Calculated properties

Neutral Zr on the Fe site (Zr$_{Fe}$) in Al$_{8}$Fe$_{4}$Zr (space group I4/mmm, #139) (26-atom supercell, elemental reference states) was studied in DFT (r2SCAN) (remark: doubtful), where its defect formation energy equals 2.5 eV.
Within PET-OMAD-S (machine-learned potential), the (11$\bar{2}$0) surface of CuNaBrI (space group P3m1, #156) (d$_{slab}$ = 10.8 Å) is found to have a surface energy γ of 0.1 J/m².
Within r2SCAN0, a neutral S vacancy (site 6 of 8) in CdHg3Zn4S8 (space group P3m1) (48-atom cell) is found to have a computed largest gap near E$_{F}$ of 2.003 eV and a computed energy of the lowest unoccupied state relative to the highest occupied state of 2.003 eV.
Sb replacing Se (Sb$_{Se}$) (6-fold site) in Sn$_{2}$BaRb$_{2}$Se$_{4}$ (space group C2/m, #12) (substitution level 1/12) was studied in DFT-PBEsol, where its computed largest gap near E$_{F}$ equals 0.424 eV and its computed energy of the lowest unoccupied state relative to the highest occupied state equals 0.000 eV.
Within DFT-PBEsol, a neutral Pt vacancy defect (Vac$_{Pt}$) (site 5 of 5) in Sn$_{3}$Pt$_{12}$Sc (space group P4/mmm, #123) (32-atom supercell, elemental reference states) is found to have a defect formation energy of 0.7 eV.
A (10-10) film of AlCu$_{2}$Ba (thickness ≈ 7 Å, indices referred to the ordered cell, Co substituted for the outermost Cu) was studied in DFT-PBEsol, where its nearest-neighbor distance averaged over all atoms equals 2.481 Å, its vertical height h between the lowest and highest atoms equals 6.348 Å and its separation between a replacement atom and the closest atom in the rest of the thin film equals 2.317 Å.
Within hybrid DFT (HSE06), the (001) surface of In$_{2}$IrO$_{6}$ (space group Pnnm, #58) (d$_{slab}$ = 17.4 Å) (remark: doubtful: it includes the strain energy of another functional's geometry) is found to have a surface energy γ of 1.4 J/m².
Within TM, a neutral native Zr interstitial (Zr$_{i}$) in GaZr$_{2}$ (space group P6$_{3}$/mmc, #194) (supercell size: 36 atoms) is found to have a N(E) within ~0.4 eV of E$_{F}$ of 0.881 states/eV per atom.
Ir substituting for Pb (site 1 of 2) in Pb3O4 (space group Pbam) (1 in 12) was studied in HISS (remark: doubtful: the step to a band edge, which was taken from another method's bands, may not hold here), where its computed largest gap near E$_{F}$ equals 1.643 eV and its computed energy of the lowest unoccupied state relative to the highest occupied state equals 1.643 eV. In the lab, undoped Pb3O4 (red lead, P42/mbc) shows a band gap of 2.14 eV.
Ga replacing As (Ga$_{As}$) in Pt$_{5}$ZrAs (space group P4/mmm, #123) (substitution level 1/4) was studied in r2SCAN+D3(BJ), where its N(E) within ~0.4 eV of E$_{F}$ equals 0.335 states/eV per atom.
Cu$_{2}$Ni$_{3}$Co (space group Pmn2$_{1}$, #31) was studied in DFT (r2SCAN), where its lowest ω$_{opt}$(Γ) (< 0 if imaginary) equals 60.33 1/cm.
The (001) surface of Ti$_{2}$ScKO$_{6}$ (space group C2/c, #15) (d$_{slab}$ = 5.9 Å) was studied in WC (remark: doubtful: it includes the strain energy of another functional's geometry), where its surface energy γ equals 0.5 J/m².
Within DFT (r2SCAN), GaRu$_{3}$Ti$_{2}$ (space group P4/mmm, #123) (remark: doubtful) is found to have a N(E) within ~0.4 eV of E$_{F}$ of 0.395 states/eV per atom.
The (010) surface of WTi2VC4 (space group C2/m) (7.5 Å film) was studied in DFT-PBEsol, where its computed E$_{g}$ equals 0.0 eV.
Within DFT-PBEsol, the (010) surface of BiSeI (space group Pnma, #62) (d$_{slab}$ = 6.3 Å) is found to have an ionization potential (IP) of 5.5 eV. In the lab, BiSeI (Pnma) shows an ionisation energy of 6.3 eV (approximate; BiOI contamination observed on sample surface).
Within DFT (r2SCAN), the (100) surface of RhRu$_{5}$ (space group C2/m, #12) (d$_{slab}$ = 9.4 Å) is found to have a nearest-neighbor distance averaged over all atoms of 2.568 Å, a separation of the film's two opposite outermost atomic planes of 8.728 Å and a minimum distance between any two atoms of 2.485 Å.
Within DFT (r2SCAN), the (100) surface of Au4In (space group I4/m) (13.2 Å film) (remark: doubtful: the cells may differ in a second way, such as a distortion that only some of them made, so their differences needn't come from the stated change) is found to have a surface energy γ of 0.8 J/m².
A neutral Sr vacancy defect (Vac$_{Sr}$) in TaLaSr$_{2}$O$_{6}$ (space group P2$_{1}$/c, #14) (40-atom supercell, elemental reference states) was studied in SevenNet-l3i5+D3(BJ) (machine-learned potential), where its defect formation energy equals 7.5 eV.
Within vdW-DF2, P substituting for O in SrZnO2 (space group P3121) (1 in 18) is found to have a total spin moment m$_{s}$ of the cell of 1 μ_B and a maximum atom-resolved spin moment of 0.308 μ_B.
The (010) surface of AgGaSTe (space group Cc) (4.2 Å film) was studied in mBEEF, where its computed direct band gap equals 2.475 eV.
Within DFT (r2SCAN), the (10$\bar{1}$0) surface of CsH (space group P6$_{3}$/mmc, #194) (d$_{slab}$ = 18.6 Å) is found to have an ionization potential (IP) of 2.3 eV.
Within hybrid DFT (HSE06), the (001) surface of Pd$_{4}$As (space group P$\bar{4}$2$_{1}$c, #114) (d$_{slab}$ = 8.5 Å) is found to have an E$_{vac}$ − E$_{F}$ of 4.7 eV.
The (10$\bar{1}$0) surface of AlTaTi (space group P6$_{3}$/mmc, #194) (d$_{slab}$ = 15.8 Å) was studied in DFT (r2SCAN), where its E$_{vac}$ − E$_{F}$ equals 3.9 eV.
Mo replacing Ge (Mo$_{Ge}$) (5-fold site) in Ru$_{2}$Ge$_{3}$ (space group P$\bar{4}$c2, #116) (8.33% Mo doping) was studied in DFT-PBEsol (remark: doubtful: the moment doesn't fit the electron count, so bands are partly filled on this k-mesh), where its computed energy of the lowest unoccupied state relative to the highest occupied state equals 0.000 eV.
The (100) surface of CrYLaN$_{4}$ (space group P2$_{1}$/m, #11) (d$_{slab}$ = 10.5 Å) was studied in hybrid DFT (HSE06), where its ionization potential (IP) equals 5.8 eV.
HfZrRuSi2 (space group C2/m) was studied in MACE-MPA-0 (machine-learned potential), where its elastic-constant Debye temperature T$_{D}$ equals 413.4 K.
Within DFT (LDA), the (001) surface of Cd$_{3}$O$_{2}$Cl$_{2}$ (space group P2$_{1}$/c, #14) (d$_{slab}$ = 6.0 Å) (remark: doubtful: it includes the strain energy of another functional's geometry) is found to have a surface energy γ of 0.7 J/m².
ordered Hf$_{1.25}$Zr$_{0.75}$S (space group Cm, #8) was studied in DFT-PBEsol, where its computed E$_{g}$ equals 0.0 eV.
Ni8Sn2Sb (space group Immm) was studied in DFT (LDA), where its N(E) within ~0.4 eV of E$_{F}$ equals 0.821 states/eV per atom.
Within DFT (r2SCAN), In3SbTe2 (space group Immm) is found to have an a-axis length of 4.362 Å, a length of lattice vector b of 6.146 Å, a lattice constant c of 13.15 Å, a density ρ of 6.794 g/cc, a nearest-neighbor distance averaged over all atoms of 3.047 Å and a minimum distance between any two atoms of 3.018 Å.
Within hybrid DFT (HSE06), CsBF$_{4}$ (space group Pnma, #62) is found to have a computed largest gap near E$_{F}$ of 10.07 eV and a computed energy of the lowest unoccupied state relative to the highest occupied state of 10.07 eV.
Within DFT-PBEsol, the (001) surface of CoMg$_{4}$ (space group C2/c, #15) (d$_{slab}$ = 15.6 Å) is found to have a surface energy γ of 0.9 J/m².